DFT results

## oxygen vacancy with incorporated hydrogen near the interface of amorphous SiO2 on amorphous InGaZnO4, model 2, distance from interface 2 into the amorphous SiO2: 5.7 Å
r²SCAN results
remark: one site in one model; one charge is only metastable; the same calculation in HSE06 missed its lab check
(+1/0) charge transition level above the VBM of amorphous InGaZnO4: 2.93 eV

## a-Al2O3/a-InGaZnO4 interface with a nearby oxygen vacancy, d = 3.9 Å from interface 2 into a-InGaZnO4, first shell 3 Ga / 1 Zn
HISS results
remark: one site in one model; a metastable level in HSE06; the glass itself may hold the carrier; an unsure charge correction; the same calculation in HSE06 missed its lab check
(+1/0) charge transition level above the VBM of amorphous InGaZnO4: 3.27 eV